{"formula": "Sc₂InN₃", "sg": "C2/m", "xc": "PET-MAD-S 1.6 (machine-learned potential)", "mean atomic volume [Å³/atom]": 11.7}
{"formula": "Rb2KAsCl3F3", "sg": "Fmm2", "xc": "PBEsol+D3(BJ)", "mean atomic volume [Å³/atom]": 23.2}
{"formula": "WMo₃", "sg": "P2/m", "xc": "PBEsol", "mean atomic volume [Å³/atom]": 15.5}
{"formula": "InAl₃Ga₂N₆", "sg": "Cm", "xc": "PBE+D3(BJ)", "mean atomic volume [Å³/atom]": 11.7}